Computed values

[r2SCAN] MgCu3Zn2 [P4/mmm]: formation energy per atom = -0.10 eV atom⁻¹
[r2SCAN+rVV10] Hg₇Se₂ [P4̄m2]: formation energy per atom = 0.01 eV atom⁻¹
[r2SCAN] Ge₂Mn₂Sc [I4/mmm]: formation energy per atom = -0.45 eV atom⁻¹
[r2SCAN] Cr₂Ga₃La₃O₁₂ [Ia3̄d]: magnetic moment = 0.00 μB per atom
[PBEsol] C₂Nb₃Se [P6₃/mmc]: G = 154 GPa, modulus of elasticity in tension = 382 GPa
[r2SCANh] Ti3GeO8 [Cmmm]: calculated energy gap = 2.88 eV
[r2SCAN+rVV10] As₂SbSn₃ [P3̄m1]: G = 39 GPa, modulus of elasticity in tension = 98 GPa
[r2SCAN] V2Mo3H [I-4m2], (107) surface: γ_surf = 2.89 J m⁻²
[r2SCAN+rVV10] Ga6Se5S4 [Pmmn], (001) surface: γ_surf = 0.13 J m⁻²
[r2SCAN+U] MnO₆Pb₂U [R3]: lowest energy among non-FM spin configurations, referenced to FM = 1 meV per magnetic atom
[PBEsol] Ba₃O₆RuTi [R3̄c]: G = 54 GPa, modulus of elasticity in tension = 142 GPa
[r2SCAN+rVV10] NiAs-type MgS [P63/mmc]: volumetric mass density = 2.67 g/cm^3, E_hull (compound itself excluded from the hull) = 32 meV/atom, cohesive energy (E_coh) = 4.11 eV atom⁻¹ [measured: MgS (Fm-3m): density = 2.68 g/cm³ (pycnometry), cohesive energy = 185 kcal/mol, or 4.01 eV per atom (six-coordinate structure)]
[r2SCAN] Y3BiSb2 [Immm]: magnetic moment = 0.00 μB per atom
[r2SCAN] Ni₉Sr [P6̄]: formation energy per atom = 0.03 eV atom⁻¹
[r2SCAN+rVV10] FeHO₂ [R3m]: maximum on-site magnetic moment = 3.83 μB, net magnetization = 0.00 T, lowest energy among non-FM spin configurations, referenced to FM = -86 meV per magnetic atom [measured: FeHO2 (α (goethite), Pnma): ordered moment = 4 μB (for Fe); FeHO2 (goethite, Pnma): saturation magnetisation = 0.0025 T (weak parasitic ferromagnetism, approximate)]
[r2SCAN] GaIrSi [Cmce]: K0 = 175 GPa
[r2SCAN] ScVC2 [P63/mmc]: magnetic moment = 0.00 μB per atom
[r2SCAN] Ac₂BaO₄ [I4̄2d]: calculated smallest direct gap = 4.10 eV
[HSE06, intrinsic part, bands filled at 300 K] L12 Pt₃Zr: spin-Hall conductivity (SHC) at the HSE06 level = -25 ħ/e S/cm, collinear spin Hall conductivity from HSE06 with spins parallel to the spin current = 0 ħ/e S/cm
[r2SCAN] TaGeAs [C2/m]: atomic volume = 18.3 Å3/atom
[r2SCAN] GeSn₃ [P2/c]: formation energy per atom = 0.05 eV atom⁻¹
[DD-RSH-CAM with spin-orbit coupling] Se₃TeZn₄ [P4̄3m]: calculated energy gap = 2.45 eV
[r2SCAN] α-CsSb [P2₁2₁2₁]: G = 5 GPa, modulus of elasticity in tension = 13 GPa
[r2SCAN] orthorhombic CaO₃V: volumetric mass density = 4.33 g/cm^3, E_hull (compound itself excluded from the hull) = -15 meV/atom, cohesive energy (E_coh) = 6.08 eV atom⁻¹, D(EF) = 0.31 per eV per atom [measured: density = 4.291 g/cm³ (perovskite type, X-ray cell volume)]